Computed values

Tm₅ZrMnCo₉Si₂ (P3m1) by r2SCAN => ΔH<sub>f</sub> -0.34 eV/atom
SO<sub>2</sub> (Aea2) by r2SCAN+rVV10 => ΔH<sub>f</sub> -1.07 eV/atom
Pd2O(SO4) (P2/m) by r2SCAN+rVV10 => ΔH<sub>f</sub> -0.95 eV/atom
Nb<sub>4</sub>Si<sub>3</sub> (P2<sub>1</sub>/c) by r2SCAN => ΔH<sub>f</sub> -0.67 eV/atom
Sc<sub>4</sub>ZrN<sub>2</sub> (I4/mmm) by r2SCAN => ΔH<sub>f</sub> -1.20 eV/atom
ZrNiAg2 (Pmmm) by r2SCAN => ΔH<sub>f</sub> -0.20 eV/atom
Ba7Ir6O19 (C2/m) by r2SCAN => ΔH<sub>f</sub> -1.90 eV/atom
Mn<sub>3</sub>PtSb<sub>2</sub> (P-4m2) by r2SCAN => ΔH<sub>f</sub> -0.38 eV/atom
Sr<sub>2</sub>RuO<sub>5</sub> (P4/nmm) by r2SCAN => ΔH<sub>f</sub> -2.05 eV/atom
Na<sub>2</sub>CoAlO<sub>4</sub> (P2/c) by r2SCAN => ΔH<sub>f</sub> -2.19 eV/atom
Tl2HgCd3Te5 (Cm) by r2SCAN+rVV10 => ΔH<sub>f</sub> -0.38 eV/atom
MgOs2O6 (Pbcn) by r2SCAN => ΔH<sub>f</sub> -1.49 eV/atom